First-principles data

Crystal; Symmetry; System; Theory; Remark; Result
In2CuMnS4; I-42m; Re substituting for Mn, 1 in 4; DFT (r2SCAN); -; substitution energy E_sub 3.45 eV
Cd4Hg2S3Se3; Pmm2; P substituting for Se (site 1 of 3), 1 in 6; DFT (PBEsol); -; calculated HOMO-LUMO energy gap ΔE_HL 0.000 eV
Zr8Si (001); I4/mmm; t_film = 4.2 Å; DFT (PBEsol); -; surface energy γ 1.62 J/m²
Hf2VN3; P-3m1; (10-10) surface, 8.1 Å film; HSE12+SOC; doubtful; average DOS within approximately ±0.2 eV of the Fermi level 0.168 states/eV per atom
La3Te2S; P-3m1; neutral S vacancy defect (Vac_S), supercell of 24 atoms; N12; -; average DOS within approximately ±0.4 eV of the Fermi level 1.028 states/eV per atom
Sc2CuAgO4; P2/m; -; DFT-LDA; doubtful: it includes the strain energy of another functional's geometry; alloy formation enthalpy from the R-3m parent compounds ScCuO2 and ScAgO2 16.93 meV atom⁻¹
Ga7N3As4; R3; P-for-N substitution (P_N), substituted fraction x = 1/6; B3LYP; -; "calculated widest band gap in the vicinity of the Fermi level 1.373 eV; calculated HOMO-LUMO energy gap ΔE_HL 1.373 eV"
ZnYPS; -; 2D form; r²SCAN+D3(BJ); -; E_vac − E_VBM 6.48 eV
Ga5MnZr; P4/mmm; -; DFT (PBEsol); -; "a-axis length 4.073 Å; c-axis lattice parameter 6.736 Å"
LaO2; C2/m; -; hybrid DFT (HSE06); -; "calculated widest band gap in the vicinity of the Fermi level 5.186 eV; calculated HOMO-LUMO energy gap ΔE_HL 5.186 eV"
KRbGeF6; P3m1; -; r²SCAN+D3(BJ); -; volume 14.5 Å³/atom
MoHf10Ge5; C2/m; closely spaced impurity pair; hybrid DFT (HSE06); doubtful: it includes the strain energy of another functional's geometry; pair interaction energy (negative = attractive) -0.675 eV
Co2PtNi3; Amm2; (010) surface, 5.1 Å film; DFT (PBEsol); -; total magnetic moment per atom 1.06 μ_B/atom
AlB3N4; P-43m; -; hybrid DFT (HSE06); -; "calculated widest band gap in the vicinity of the Fermi level 4.972 eV; calculated HOMO-LUMO energy gap ΔE_HL 4.972 eV"
Ni3Co13; Amm2; -; EV93; -; "average DOS within approximately ±0.4 eV of the Fermi level 0.908 states/eV per atom; spin polarization near the Fermi level -68.63 %; max. atomic spin moment m_s 1.703 Bohr magnetons"
Mg4Au5Cu; P4/mmm; -; DFT (r2SCAN); -; average DOS within approximately ±0.4 eV of the Fermi level 0.261 states/eV per atom
Pb8Se3Te5; P2/m; Sb substituting for Te (site 1 of 3), 1 in 10; r²SCAN+rVV10; doubtful: it includes the strain energy of another functional's geometry; substitution energy E_sub 1.49 eV
GaTi5Sb2 (101); I4/mcm; t_film = 11.5 Å; DFT (PBEsol); -; work function φ 3.86 eV
ZnPS3; R-3; sheet, 4 layers; rVV10; -; E_vac − E_VBM 6.24 eV
AlRhCoTi; I-4m2; -; hybrid DFT (HSE06); -; total magnetic moment per atom 0.25 μ_B/atom
Mg4Pt2AgPd5; C2/m; -; DFT (r2SCAN); -; "average bond length from Pd to its 12 closest atoms 2.813 Å; average bond length from Ag to its 12 closest atoms 2.796 Å"
Al5Ba5P; P-6m2; neutral P vacancy defect (Vac_P), pure-element reservoirs, 44-atom supercell; MS-PBEl; doubtful: it includes the strain energy of another functional's geometry; formation enthalpy 2.57 eV
pyrochlore Mn2Sb2O7; -; F-for-O substitution (F_O) (4-fold site), substituted fraction x = 1/28; hybrid DFT (HSE06); "not the ground state; doubtful: the moment doesn't fit the electron count, so bands are partly filled on this k-mesh"; "calculated widest band gap in the vicinity of the Fermi level 1.223 eV; calculated HOMO-LUMO energy gap ΔE_HL 0.000 eV; net spin magnetic moment per cell 39.5 Bohr magnetons; max. atomic spin moment m_s 4.644 Bohr magnetons"
Nb3Se5; P1; Cl-for-Se substitution (Cl_Se) (site 4 of 10), substituted fraction x = 1/30; hybrid DFT (HSE06); doubtful: it includes the strain energy of another functional's geometry; substitution energy E_sub 0.70 eV
GaIn2AlRb4As4O2; P1; -; hybrid DFT (HSE06); -; "volumetric mass density 4.509 g/cm3; average nearest-neighbor distance 2.446 Å; a-axis length 6.602 Å; unit-cell edge length b 7.647 Å; c-axis lattice parameter 8.346 Å; average Ga nearest-neighbor distance 1.852 Å"
CaY2Ru; P4/mmm; (110) surface, 12.0 Å film; HISS; -; work function φ 3.13 eV
Pt4NbTa3Si4; Pm; -; OFR2; doubtful: it includes the strain energy of another functional's geometry; alloy formation enthalpy from the Pnma parent compounds NbPtSi and TaPtSi -1.292 meV atom⁻¹
Zn2La3Sr; P4/mmm; -; DFT (PBEsol); -; calculated band gap 0.00 eV
SbP; R3m; 2D form, number of layers: 3; r²SCAN+D3(BJ); -; cleaving energy 0.74 J/m²
WCoNi2; I4/mmm; (100) surface, 7.0 Å film; HSE03; doubtful: the cells may be in different spin or electronic states, so their differences needn't come from the stated change; work function φ 4.68 eV
NbCuAl; I4mm; (100) surface, 7.2 Å film; HISS; -; average DOS within approximately ±0.2 eV of the Fermi level 0.370 states/eV per atom
Al2Ga2NP3 (010); Cm; t_film = 3.7 Å; TASK; -; electron affinity (EA) 2.86 eV